Computed values

crystal & symmetry & case & method & remark & result \\
\hline
phosphorus-doped P6₃mc ZnO with 1.39% substitution on the zinc sublattice (5.9×10²⁰ dopant atoms/cm³) & - & neutral impurities periodically arranged on sites of 3m symmetry, undoped crystal's r2SCAN cell dimensions, no spin-orbit interaction & LAK on r²SCAN geometries & not checked against measurements; the Fermi level is uncertain & Fermi level relative to the conduction band minimum 1.438 eV \\
H$_{2}$O$_{2}$/HF oxidation of the Ge-Ge bond in Ge(OH)$_{3}$-GeH$_{3}$, a cluster model of germanium, in water & - & stepwise oxidation mechanism, with 3 additional explicit waters, etchant as a preformed complex at 1 M & ωB97M-V/SMD//B3LYP-D4 & this method missed its lab check & relative Gibbs energy of the pre-reactive complex (25 °C, separated reactants as zero) 16.0 kJ/mol; G(TS1) − G(separated reactants), Ge-O forms, Ge-Ge breaks, 2 H transfers, 25 °C 77.4 kJ/mol; Gibbs free energy of the intermediate (bond cleaved, nothing in its place) relative to the separated reactants at 25 °C 48.1 kJ/mol; Gibbs energy of the second transition state relative to the separated reactants (Ge-O forms, O-O breaks and 3 H transfers, 25 °C) 125.8 kJ/mol; free energy of the product complex with respect to the isolated reactants at 25 °C -357.1 kJ/mol \\
bare (0001)-oriented slab of hexagonal La$_{2}$O$_{3}$ & - & F atom (bonded to C, and to La of the surface) of intact adsorbed hexafluoroacetylacetone (enol), adsorbed at a surface density of 0.83 × 10¹⁴ per cm² & r²SCAN+rVV10 & - & F–C bond length 1.36 Å; length of the F-La bond to the substrate 2.90 Å; height above the topmost non-hydrogen atom of the adsorbate-free surface 2.0 Å \\
OH adsorbed on Rh(211) precovered with 9.4 CO per nm² & - & 1.07 nm² cell & rev-vdW-DF2 & this method missed its lab check on clean surfaces & formation energy (reference species: H$_{2}$O(g), H$_{2}$(g)) 0.00 eV; ΔΔE_ads vs. clean surface (positive = weaker binding) 0.58 eV \\
amorphous SrTiO3 & - & reaction Sr-O + NH3 → Sr-NH2 + H-O of one molecule with one Sr-O bond, at one 2.79 Å bond picked as typical, with the attacked Sr bonded to 8 O, and the leaving O to 3 Ti and 2 Sr at angles of 75°, 83°, 88° and 161° to the bond & transition-state theory on r²SCAN+rVV10 & not checked against measurements; a learned potential made the glass; other bonds change too; may be several orders of magnitude too high; the search is unsure in glasses with a metal; the attacked bond doesn't fully break; no tunnelling or back reaction & lg k at 25 °C (rate constant k in s⁻¹, reactant molecule already beside the bond) 6.0; log10 of the reaction rate per bond in s⁻¹ at 25 °C, in equilibrium with the gas at 1 bar -22.6 \\
gaseous Al2(NiPr2)2H4 & - & from the crystalline phase in C2/c with Z$_{prim}$ = 2 & rev-vdW-DF2 & - & harmonic frequency of the softest vibrational mode 13 cm⁻¹ \\
gas-phase reaction Ru(C2H5)Cp(CO)2 + Si(OH)(OSiH3)3 → Ru(C2H5)(OH)(CO)2 + Si(OSiH3)3(cyclo[CHCHCHCHCH]) & - & second reactant: a molecular model of a lone silanol; surface modeled: silica & ωB97X-D3(BJ) & another of the model's groups binds in the highest saddle, which may lie too low & singlet TS entropy with respect to the isolated reactants (step 1 of 2, 298 K, 1 bar) -234.9 J/(mol K); ΔE$_{ZPE}$ (separated reactants → transition state of singlet step 1 of 2) 4.3 kJ/mol \\
Ta$_{2}$N & #162 & V_N–S complex, lowest in energy of the symmetry-distinct N sites, S–Ta coordination number 6 & PBEsol on rescaled r²SCAN geometries & not checked against measurements; the lowest interstitial has a host atom off its site, which may take a high barrier to reach; in the undisturbed crystal it would dissolve less, bind to vacancies more strongly and perhaps move faster & binding energy of interstitial sulfur to the vacancy excluding ZPE (positive for attraction) 2.53 eV; trapping energy of interstitial sulfur at the vacancy (positive if trapping is favourable, including r2SCAN zero-point energy) 2.53 eV \\
reaction SiH$_{2}$I$_{2}$* → SiHI$_{2}$* + H* on Si-terminated NbSi$_{2}$(10$\bar{1}$2) precovered with 3.9 N(CH$_{3}$)$_{2}$ per nm² & - & A = 1.53 nm² & harmonic transition-state theory on rev-vdW-DF2 & this method missed its lab check on clean surfaces' barriers; the surface itself rearranges; the layer rearranges into a higher form than its reference, and a lower one may exist; any barrier to entering the layer is left out; only an estimate, as no saddle converged & log10 of the probability of reaction per impinging gas molecule at 300 °C, provided the layer does not block it -6.0 \\
Co & #194 & triangular Co_10 adatom clusters on the (0001) surface, 6×6 cell, unreconstructed, 1 ML high in bulk stacking, all A-step edges (square microfacets) vs. all B-step edges (triangular microfacets) & RPBE on rescaled PBEsol geometries & not checked against measurements; includes the corners and the periodic images & relative energy of the island with A-type edges with respect to the one with B-type edges 451 meV; A-step minus B-step island energy, normalised by the perimeter length in interatomic spacings 33.6 meV \\
TaSi$_{2}$ & #180 & vacancy-mediated migration of La, Si-substitutional, in a pair with V_Si, rich limits at Δμ$_{i}$ = 0 or zero vacancy formation energy, whichever is reached first, without other compounds & RPBE on r²SCAN geometries & the same calculation in r2SCAN missed its lab check; diffusion in real samples may be far faster & diffusion activation energy at the equilibrium vacancy concentration under Ta-rich conditions 1.20 eV; diffusion activation energy at the equilibrium vacancy concentration under Si-rich conditions 1.86 eV \\
one bismuth atom on free-standing monolayer 1H-MoTe$_{2}$ with oxygen in place of one tellurium of the upper face & - & - & HSE06+rVV10 on r²SCAN+rVV10 geometries & the same calculation in r2SCAN+rVV10 missed its lab check & E$_{ads}$ at the most favorable site, referenced to the isolated atom, positive for binding 0.68 eV; energy at the top of the pass-through barrier, relative to the atom far from the sheet 2.00 eV; energy of the lowest-energy site referenced to the adatom on the pristine sheet -0.21 eV; energy at the top of the pass-through path measured from the adatom state on the pristine monolayer 2.47 eV \\
reaction Ir(C2H4)2(acac)* + O* → Ir(C2H4)2* + CH3C(O)2CHC(CH3)O* on Ir(100) & - & acac: acetylacetonate & r²SCAN+rVV10//rev-vdW-DF2 & the same calculation in rev-vdW-DF2 missed its lab check; the path may rise further; only an estimate, as no saddle converged & energy barrier measured from the isolated adsorbed reactants 0.95 eV \\
amorphous In-Ga oxide (In:Ga = 2:1) & - & O atom (bonded to 2 In and 1 Ga; 2.75 Å from the defect) at interstitial H (charge -1; as H on metal; nearest metals Ga at 1.7 Å, In at 1.9 Å, Ga at 3.0 Å, In at 3.2 Å and In at 3.4 Å) & DFT-r2SCAN & not checked against measurements; a learned potential made the glass; the structure isn't a minimum in HSE06; usually not the lowest form at this charge; without the cell's charged background, about 0.2 eV higher per unit of positive charge; with the core hole its sign may differ & initial-state chemical shift of the O 1s binding energy from its mean in the defect-free film -0.62 eV; initial-state ΔBE(O 1s) vs. the same atom without the defect -0.02 eV \\
aqueous cleavage of the Si-N bond of Si(NH$_{2}$)(OH)$_{2}$-NHSiH$_{3}$ (a cluster model of silicon nitride) by the HO$_{2}$⁻ anion with its O-O bond intact & - & with 3 extra explicit water molecules and 1 M etchant, via an associative route other than the lowest route identified & ωB97M-V/C-PCM//B3LYP-D4 & this method missed its lab check; ωB97M-V's Si-N barriers are far below those from measured etch rates & free energy of activation ΔG$_{act}$ (25 °C, max. rise from reactants or any prior minimum) 59.5 kJ/mol \\
ordered AlSb$_{0.75}$As$_{0.25}$ & #215 & Ti$_{Al}$ center, ordered alloy & DD-RSH-CAM & this method missed its lab check on levels & free-to-bound emission linewidth at 300 K (hole capture in charge state -1) 0.19 eV \\
alpha-Al$_{2}$O$_{3}$ & - & (Ca$_{Al}$ + Y$_{Al}$) complex, charge -1, atom: Ca with 6 O at 2.06 to 2.34 Å, part of the defect & r²SCAN ΔSCF & such values missed their lab check, which had only other elements & Ca 2p core-level shift with respect to Ca_Al in the -1 charge state 0.08 eV; initial-state contribution to the Ca 2p core-level shift relative to substitutional Ca on the Al site in charge state -1 0.11 eV; Ca 2p XPS shift due to final-state effects (referenced to calcium substituting for aluminum in the -1 charge state) -0.03 eV \\
Ti & #194 & cleavage along the (11$\bar{2}$0) plane, split where the atomic layer spacing is 1.47 Å & DFT-r2SCAN & in r2SCAN the structure is unstable, or nearly so, even before it's strained; r2SCAN probably overstates the clean faces' magnetism & rigid decohesion energy at an opening of 0.15 Å 0.080 J m⁻²; rigid decohesion energy at an opening of 0.3 Å 0.277 J m⁻²; rigid decohesion energy at an opening of 0.65 Å 0.934 J m⁻²; rigid decohesion energy at an opening of 0.8 Å 1.192 J m⁻²; rigid decohesion energy at an opening of 1.05 Å 1.669 J m⁻²; rigid decohesion energy at an opening of 1.4 Å 2.286 J m⁻² \\
SiH(OH)$_{2}$-NHSiH$_{3}$ cluster (model of silicon nitride) at the second transition state of aqueous Si-N cleavage by HF$_{2}$⁻ with NH$_{4}$⁺ & - & 3 further explicit waters, etchant at 1 mol/L, its parts already together, associative path; at this point: H transfer & B3LYP-D4/C-PCM & - & interatomic distance r(Si-N) for the bond to the departing group 1.819 Å; imaginary-mode frequency ν$_{i}$ (magnitude) 964 cm⁻¹ \\
HfSiO4 & I41/amd & Mn on Hf's site, net spin 4 μB at charge +1 and 3 μB at charge 0 & DD-r²SCAN & the spin is unsure; such values missed their lab check & E$_{em}$^vert (e⁻ capture, initial q = +1) 5.78 eV; vertical optical ionization energy, electron to the conduction band, initial charge state 0 8.32 eV; vertical transition energy for radiative hole capture, initial charge state 0 0.27 eV; vertical optical ionization energy, hole to the valence band, initial charge state +1 2.80 eV \\
vapor-phase conversion of MoCl$_{5}$ to Mo(CH$_{3}$C(O)O)Cl$_{4}$ by protonolysis with CH$_{3}$C(O)OH (byproduct HCl) & - & - & ωB97M-V//ωB97X-D3(BJ) (ωB97X-V for some structures) & this method missed its lab check on transition metals' reaction enthalpies & enthalpy change of the reaction at 298 K -31.8 kJ/mol; free enthalpy of reaction Δ$_{r}$G at 100 °C and 1 bar -17.0 kJ/mol; free enthalpy of reaction Δ$_{r}$G at 200 °C and 1 bar -13.0 kJ/mol; free enthalpy of reaction Δ$_{r}$G at 300 °C and 1 bar -9.1 kJ/mol; free enthalpy of reaction Δ$_{r}$G at 400 °C and 1 bar -5.3 kJ/mol \\
vacancy-compensated La-doped zinc-blende ZnO (La on 12.5% and vacancies on 6.25% of cation sites) & - & 0 GPa, Zn$_{39}$La$_{6}$O$_{48}$ quasirandom supercell, single configuration & HSE06 on r²SCAN+rVV10 geometries & not checked against measurements & energy relative to the wurtzite phase 32.4 meV per formula unit \\
sandwich of non-crystalline SiO$_{2}$ between TiN(001) slabs (oxygen content raised by 1.7 atoms per nm²) & - & O atom (bonded to 2 Si at 1.62 to 1.65 Å with an angle of 127°; 2.8 Å from the defect's centre; 4.3 Å into the amorphous SiO2 from the electrode's outer plane) at N on O's site (1.9 Å into the amorphous SiO2 from the electrode's outer plane) in a stack & LAK ΔSCF on r²SCAN geometries & atoms' shifts narrowly missed their lab check; one small model of the interface & ΔE$_{B}$(O 1s) relative to the same atom in the defect-free system -0.53 eV \\
Nb3Al & Pm-3n & - & DFT-r2SCAN & not checked against measurements & bulk ballistic conductance per unit area along [10$\bar{1}$] at 300 K 1.00 ×10¹⁵ S/m² \\
CuAl$_{2}$ & #140 & Ta randomly substituted for Al, 2.9 defects per 100 lattice sites, i.e. 4% of the Al sublattice, static lattice, directionally averaged & PBEsol + Kubo-Greenwood & - & ρ$_{0}$ 39.3 μΩ-cm; residual resistivity per unit defect concentration 14 μΩ cm per % of sites \\
a free-standing (110) film of 8 cation layers cut from cubic (fluorite, Fm-3m) CeO2 & - & with 1 × (3 O replaced by 2 N) on each face per 42 Å² cell & r²SCAN+rVV10 & not checked against measurements; the k-mesh can miss a band edge & ionisation potential averaged over the two faces 4.37 eV; electron affinity referenced to the mean vacuum level of the two surfaces 2.65 eV; calculated E$_{g}$ (counting any surface states) 1.72 eV \\
reaction Si(CH$_{3}$)(OH)$_{2}$-NHSiH$_{3}$ + HF + HCl (aq, Si-N cleavage, SiCN cluster model) & - & microsolvated by 3 additional waters, 1 M etchant with its components preassociated, direct no-adduct channel other than the lowest identified & r²SCAN-D4/SMD//B3LYP-D4 & this method missed its lab check; ωB97M-V's Si-N barriers are far below those from measured etch rates & free energy of activation ΔG$_{act}$ (25 °C, max. rise from reactants or any prior minimum) 25.7 kJ/mol \\
PbZrO3 & Pbam & interstitial N, in the growth that favours it most, with chemical potentials relative to the elements of -1.03 eV for N & r²SCAN with HSE06 band edges & a lower state may be missing; not checked against measurements & formation energy E$_{f}$ of the defect with charge +4 for a Fermi level at the top of the valence band 0.18 eV; formation energy E$_{f}$ of the defect with charge +3 for a Fermi level at the top of the valence band 0.73 eV; formation energy E$_{f}$ of the defect with charge +2 for a Fermi level at the top of the valence band 2.03 eV; formation energy E$_{f}$ of the defect with charge +1 for a Fermi level at the top of the valence band 3.49 eV; formation energy E$_{f}$ of the defect with charge 0 for a Fermi level at the top of the valence band 4.45 eV; formation energy E$_{f}$ of the defect with charge -1 for a Fermi level at the top of the valence band 6.16 eV \\
AuAl & #11 & N at a vacancy of Au near Au on Al's site, replacing one 2e Al atom whose nearest neighbor is Au at 2.59 Å, cell with β = 92° & DFT-r2SCAN & may depend on the cell's size; probably only metastable against splitting into two defects & relaxation volume in a 240-site supercell -1.1 Å3; nearest defect atom–Al distance 1.85 Å; Bader charge on the N point-defect atom -2.18 e \\
single Si adatom supported on a WS$_{2}$ monolayer sheet & - & - & DFT-PBEsol & not checked against measurements & E$_{ads}$ (vs. isolated atom, negative = bound) -1.415 eV \\
vacant O site near the junction of SiO$_{2}$ with the (001) surface of Si & - & 5.9 Å into the amorphous SiO2 from interface 1, total charge +1, reaction: Si-H-Si → Si-Si + H on a nearby anion & r²SCAN + harmonic transition-state theory & one path at one site in one model; only H's modes are counted; no tunnelling; not checked against measurements & KIE (k$_{H}$/k$_{D}$) of the forward reaction at 125 °C 2.1; KIE (k$_{H}$/k$_{D}$) of the forward reaction at 400 °C 1.7; ratio of reverse rate constants for H and D, k$_{r}$(H)/k$_{r}$(D), at 125 °C 4.1; ratio of reverse rate constants for H and D, k$_{r}$(H)/k$_{r}$(D), at 400 °C 2.4 \\
amorphous indium zinc oxide with an atomic In:Zn ratio of 5:1 & - & O atom (bonded to 2 In and 1 Zn at 1.85 to 2.04 Å), sample 4, generated by quenching, no defect introduced & LAK on r²SCAN geometries & such values missed their lab check; a learned potential made the glass & ¹⁷O NMR quadrupolar coupling parameter C_Q 4.55 MHz \\